(101) RhV surface in P4/mmm, no. 123, 4.3 Å thin film / r2SCAN+rVV10 (remark: doubtful: it includes the strain energy of another functional's geometry) / specific surface energy 2.6 J/m^2
(110) PtSr$_2$H$_6$ surface in Cmce, no. 64, 5.1 Å thin film / vdW-DF-cx (remark: doubtful: it includes the strain energy of another functional's geometry) / specific surface energy 0.8 J/m^2
(110) Au$_2$Nb$_3$ surface in I4/mmm, no. 139, 7.2 Å thin film / PET-OMAD-S (machine-learned potential) / specific surface energy 1.8 J/m^2
(010) NiPtCo$_4$Fe$_4$ surface in Amm2, no. 38, 3.6 Å thin film / DFT (PBEsol) / specific surface energy 2.7 J/m^2
(010) RuYSi surface in Pnma, no. 62, 8.6 Å thin film / r2SCAN meta-GGA / specific surface energy 1.7 J/m^2
(110) GaPd$_4$Y$_5$ surface in P4/mmm, no. 123, 7.4 Å thin film / PET-OMat-S (machine-learned potential) / specific surface energy 0.9 J/m^2
(11$\bar{2}$0) CuNiCo$_5$ surface in R3m, no. 160, 3.7 Å thin film / r2SCAN meta-GGA / specific surface energy 2.5 J/m^2
(110) CuCa$_3$N$_2$O surface in P4/mmm, no. 123, 12.3 Å thin film / r2SCAN meta-GGA / specific surface energy 0.7 J/m^2
(11$\bar{2}$0) CaGeSeO$_6$ surface in P312, no. 149, 9.8 Å thin film / r2SCAN meta-GGA / specific surface energy 1.1 J/m^2
(110) PdFe$_2$Ti$_3$ surface in P4/mmm, no. 123, 4.1 Å thin film / r2SCAN+rVV10 / specific surface energy 2.5 J/m^2
SrPdIn in Pnma, (001) surface, 12.7 Å film / r2SCAN meta-GGA / specific surface energy 0.9 J/m^2
(100) PbCa$_4$Te$_5$ surface in I4/mmm, no. 139, 9.0 Å thin film / vdW-DF2 (remark: doubtful: it includes the strain energy of another functional's geometry) / specific surface energy 0.5 J/m^2
(001) Al$_5$Ru$_6$Mo surface in Immm, no. 71, 12.7 Å thin film / r2SCAN meta-GGA / specific surface energy 2.4 J/m^2
(10$\bar{1}$0) Al$_6$ZrSc$_2$ surface in P6/mmm, no. 191, 19.9 Å thin film / PET-MAD-S 1.6 (machine-learned potential) / specific surface energy 1.3 J/m^2
(010) WZrMn$_2$O$_8$ surface in Cmmm, no. 65, 3.5 Å thin film / HSE06 hybrid DFT (remark: not the ground state) / specific surface energy 0.4 J/m^2
Ta5Sb4 in I4/m, (001) surface, 7.0 Å film / HSE06 hybrid DFT (remark: doubtful: it includes the strain energy of another functional's geometry) / specific surface energy 1.9 J/m^2
(100) Al$_8$Mo$_2$W surface in C2/m, no. 12, 4.5 Å thin film / r2SCAN meta-GGA / specific surface energy 2.2 J/m^2
(11$\bar{2}$0) VKSe$_2$ surface in P6$_3$/mmc, no. 194, 6.9 Å thin film / r2SCAN meta-GGA (remark: doubtful: the cells may differ in a second way, such as a distortion that only some of them made, so their differences needn't come from the stated change) / specific surface energy 0.3 J/m^2
(001) InK$_4$Br$_5$ surface in I4/m, no. 87, 9.8 Å thin film / HSE06 hybrid DFT / specific surface energy 0.1 J/m^2
(110) Sn$_4$AgSe$_5$ surface in I4/m, no. 87, 13.0 Å thin film / HSE06 hybrid DFT (remark: doubtful: it includes the strain energy of another functional's geometry) / specific surface energy 0.2 J/m^2
(110) InCoRhSc surface in F$\bar{4}$3m, no. 216, 11.0 Å thin film / HSE06 hybrid DFT (remark: doubtful: it includes the strain energy of another functional's geometry) / specific surface energy 1.8 J/m^2
(11$\bar{2}$0) AuBa$_2$N surface in R3m, no. 160, 7.9 Å thin film / DFT (PBEsol) / specific surface energy 0.3 J/m^2
(11$\bar{2}$0) Al$_4$CuTi$_2$ surface in R3m, no. 160, 5.6 Å thin film / HSE12 (remark: doubtful: it includes the strain energy of another functional's geometry) / specific surface energy 1.3 J/m^2
(100) Ga$_2$BN$_2$P surface in Imm2, no. 44, 4.8 Å thin film / PET-MAD-S 1.6 (machine-learned potential) / specific surface energy 1.4 J/m^2